First-principles data

tetragonal Ag₂Lu (space group I4/mmm) by PBEsol -> lattice parameter a 3.602 Å, c-axis length 9.014 Å [lab value: a = 3.628, c = 9.113 Å (MoSi2 type)]
Ti-site-substituted SrTiO₃ in the perovskite structure (1 Zr per 4 f.u.), epitaxial (001) film, +1% in-plane biaxial strain, P1 symmetry, axes apc ≤ bpc by PBEsol (remark: not checked against measurements; for one orientation of the dopants) -> lattice parameter a 3.987 Å, lattice parameter b 3.987 Å, c-axis length 3.930 Å, V per formula unit 62.47 Å³, mean angle subtended at a shared anion by adjacent octahedral cations 164.5 °, maximum deviation of the cell angles from 90° 0.1 °